CdGeAsP [I212121, #24] | MACE-MPA-0 (machine-learned potential) | energy of mixing from CdGeP2 and CdGeAs2 in the I-42d structure: 5.653 meV/atom